Compound; Symmetry; Case; Method; Result
Zr3NbCo8; Cm; neutral Zr vacancy (next to 12 Co and 4 Zr), 36-atom cell, from the pure elements; PBEsol; defect formation energy 1.8 eV
tetragonal RhCo₄; I4/mmm; (101) face, 10.1 Å film; PBEsol; vacuum work function 4.6 eV